- F at the bcc-Mo Σ17 (530)[001] symmetric tilt grain boundary, preferred interstitial site, areal solute density 1/0.87 nm⁻²: r2SCAN meta-GGA (remark: this method missed its lab check) E_seg vs. substitutional solute in bulk Mo (E_seg < 0: segregation favored) -2.38 eV